DFT results

According to DFT-PBEsol, Cu6In2N (space group Fm-3m) (remark: doubtful) has a near-Fermi-level density of states (DOS, window half-width ≈ 0.2 eV) of 0.474 states/eV per atom.

At the DFT-HSE06 level, Ga2Al2N3As (space group P3m1, no. 156) (pressure: 5 GPa) shows a near-Fermi-level density of states (DOS, window half-width ≈ 0.2 eV) of 0.071 states/eV per atom.

At the r2SCAN+rVV10 level, W4MoC4 (space group I4/m, no. 87) (using the Ta4MoC4 cell parameters) shows a near-Fermi-level density of states (DOS, window half-width ≈ 0.2 eV) of 0.460 states/eV per atom.

At the DFT-PBEsol level, Zr3RhGa5 (space group P-62m) shows a near-Fermi-level density of states (DOS, window half-width ≈ 0.2 eV) of 0.385 states/eV per atom, a polycrystalline shear modulus in the Voigt-Reuss-Hill approximation of 75.18 GPa, an E_VRH of 191.1 GPa, an elastic stiffness coefficient c11 of 213.8 GPa, an elastic stiffness coefficient c12 of 92.31 GPa and an elastic stiffness coefficient c13 of 105.3 GPa.

At the DFT-PBEsol level, Hf3ZrN (space group Pm-3m, no. 221) shows a near-Fermi-level density of states (DOS, window half-width ≈ 0.2 eV) of 0.801 states/eV per atom, a polycrystalline shear modulus in the Voigt-Reuss-Hill approximation of 83.26 GPa, an E_VRH of 211.5 GPa, an elastic stiffness coefficient c11 of 239.9 GPa, an elastic stiffness coefficient c12 of 110.3 GPa and an elastic stiffness coefficient c44 of 98.45 GPa.

According to DFT-PBEsol, HfTiGe2 (space group R-3m) has a near-Fermi-level density of states (DOS, window half-width ≈ 0.2 eV) of 0.281 states/eV per atom, an average vF of 3.986 10⁵ m/s, a polycrystalline shear modulus in the Voigt-Reuss-Hill approximation of 41.50 GPa, an E_VRH of 111.8 GPa, an elastic stiffness coefficient c11 of 183.3 GPa and an elastic stiffness coefficient c12 of 73.84 GPa.

According to DFT-PBEsol, Cd6Si2N (space group Fm-3m) has a near-Fermi-level density of states (DOS, window half-width ≈ 0.2 eV) of 0.345 states/eV per atom, a polycrystalline shear modulus in the Voigt-Reuss-Hill approximation of 10.26 GPa, an E_VRH of 29.52 GPa, an elastic stiffness coefficient c11 of 106.8 GPa, an elastic stiffness coefficient c12 of 65.63 GPa and an elastic stiffness coefficient c44 of 6.19 GPa.

According to DFT (LDA), Mo4AlC2As (space group P-6m2, no. 187) has a near-Fermi-level density of states (DOS, window half-width ≈ 0.2 eV) of 0.651 states/eV per atom.

At the r2SCAN+SOC level, LaPtGe2Al (space group I4mm, no. 107) shows a near-Fermi-level density of states (DOS, window half-width ≈ 0.2 eV) of 0.351 states/eV per atom.

According to DFT-PBEsol, RhSi (rhodium silicide) (space group P2_1/c, no. 14) has a near-Fermi-level density of states (DOS, window half-width ≈ 0.2 eV) of 0.089 states/eV per atom.

At the optB88-vdW level, NiCu2Zn (space group Fm-3m, no. 225) shows a near-Fermi-level density of states (DOS, window half-width ≈ 0.2 eV) of 0.436 states/eV per atom and an average vF of 7.355 10⁵ m/s.

According to mBEEF, ScPtGa (space group P-6m2, no. 187) has a near-Fermi-level density of states (DOS, window half-width ≈ 0.2 eV) of 0.573 states/eV per atom and an average vF of 4.591 10⁵ m/s.

According to DFT-PBEsol, In3BN4 (space group P-43m, no. 215) has a near-Fermi-level density of states (DOS, window half-width ≈ 0.2 eV) of 0.045 states/eV per atom, a polycrystalline shear modulus in the Voigt-Reuss-Hill approximation of 79.84 GPa, an E_VRH of 207.6 GPa, an elastic stiffness coefficient c11 of 245.3 GPa, an elastic stiffness coefficient c12 of 136.8 GPa and an elastic stiffness coefficient c44 of 103.4 GPa.

At the DFT-HSE06 level, WAs2 (tungsten diarsenide) (space group C2/m, no. 12) (under biaxial strain of -1% in the (001) plane) shows a near-Fermi-level density of states (DOS, window half-width ≈ 0.2 eV) of 0.200 states/eV per atom, a ΔE vs. the undeformed cell of 3.427 meV/atom and an avg. in-plane stress (+ = tension) of -3.529 GPa.

At the HISS+SOC level, L12 TaRh3 (uniaxial strain ∥ [001]: +2.4%) shows a near-Fermi-level density of states (DOS, window half-width ≈ 0.2 eV) of 0.298 states/eV per atom, an average vF of 7.298 10⁵ m/s, a ΔE vs. the undeformed cell of 8.699 meV/atom and a uniaxial normal stress (compression negative) of 8.608 GPa.

At the vdW-DF-cx level, Zr2W2C3 (space group R-3m) shows a near-Fermi-level density of states (DOS, window half-width ≈ 0.2 eV) of 0.370 states/eV per atom.

At the HISS level, TaNbMn (space group Imma, no. 74) (remark: doubtful: the cell isn't fully relaxed) shows a near-Fermi-level density of states (DOS, window half-width ≈ 0.2 eV) of 0.685 states/eV per atom, a spin polarisation near the Fermi level of 10.02 % and a largest local spin magnetic moment μ_spin of 3.843 μB.

According to r2SCAN+SOC, Ti2TaC3 (space group Immm, no. 71) has a near-Fermi-level density of states (DOS, window half-width ≈ 0.2 eV) of 0.253 states/eV per atom.

According to rMS-RPBEl, Cu2Pt (space group Fd-3m, no. 227) has a near-Fermi-level density of states (DOS, window half-width ≈ 0.2 eV) of 0.339 states/eV per atom.

At the DFT (LDA) level, ordered Sn0.5Ge0.4Si0.1 (space group R3m, no. 160) shows a near-Fermi-level density of states (DOS, window half-width ≈ 0.2 eV) of 0.096 states/eV per atom.

According to SOGGA, AuSn2 (space group R-3m, no. 166) (sheared by +0.75% between the [11-20] and [0001] axes) has a near-Fermi-level density of states (DOS, window half-width ≈ 0.2 eV) of 0.494 states/eV per atom, an average vF of 9.593 10⁵ m/s, a ΔE vs. the undeformed cell of 0.080 meV/atom and a shear stress σs of 0.107 GPa.

At the MS2 level, YRu2GaSi (space group I4mm) shows a near-Fermi-level density of states (DOS, window half-width ≈ 0.2 eV) of 0.434 states/eV per atom.

At the DFT-PBEsol level, LuInGa (space group P-6m2, no. 187) shows a near-Fermi-level density of states (DOS, window half-width ≈ 0.2 eV) of 0.390 states/eV per atom, an average vF of 6.506 10⁵ m/s, a polycrystalline shear modulus in the Voigt-Reuss-Hill approximation of 36.75 GPa, an E_VRH of 94.65 GPa, a Poisson's ratio from the Hill-averaged bulk and shear moduli of 0.288 and a polycrystalline longitudinal elastic wave velocity vl of 3.606 km s⁻¹.

According to r2SCAN+SOC, LaYBi2 (space group R-3m, no. 166) (under biaxial strain of +1% in the (10-10) plane) has a near-Fermi-level density of states (DOS, window half-width ≈ 0.2 eV) of 0.152 states/eV per atom, an average vF of 6.005 10⁵ m/s, a ΔE vs. the undeformed cell of 1.961 meV/atom and an avg. in-plane stress (+ = tension) of 0.918 GPa.

At the HISS level, FeSi (space group Pm-3m) shows a near-Fermi-level density of states (DOS, window half-width ≈ 0.2 eV) of 0.042 states/eV per atom.

According to DFT (LDA), beta-MoB (space group Cmcm) (-0.5% biaxial strain in the (010) plane) has a near-Fermi-level density of states (DOS, window half-width ≈ 0.2 eV) of 0.440 states/eV per atom, an average vF of 6.065 10⁵ m/s, a ΔE vs. the undeformed cell of 1.020 meV/atom and an avg. in-plane stress (+ = tension) of -3.065 GPa.

According to r2SCAN+SOC, SrZrAg2Zn2 (space group P-3m1, no. 164) has a near-Fermi-level density of states (DOS, window half-width ≈ 0.2 eV) of 0.651 states/eV per atom.

According to DFT-PBEsol, ZrV2C (space group Cmcm) (on the lattice of NbV2C) has a near-Fermi-level density of states (DOS, window half-width ≈ 0.2 eV) of 0.744 states/eV per atom.

According to r2SCAN+SOC, MgIr4Zn2Ga (space group P4/mmm, no. 123) has a near-Fermi-level density of states (DOS, window half-width ≈ 0.2 eV) of 0.527 states/eV per atom.

According to revTPSS, Ru5Ge (space group P-3m1, no. 164) has a near-Fermi-level density of states (DOS, window half-width ≈ 0.2 eV) of 1.169 states/eV per atom.

According to r2SCAN+SOC, WTi3C4 (space group Pmm2) has a near-Fermi-level density of states (DOS, window half-width ≈ 0.2 eV) of 0.695 states/eV per atom.

At the BLYP level, Ga2Al2AsBi3 (space group P3m1, no. 156) (using the Ga2Al2AsSb3 cell parameters) shows a near-Fermi-level density of states (DOS, window half-width ≈ 0.2 eV) of 0.088 states/eV per atom.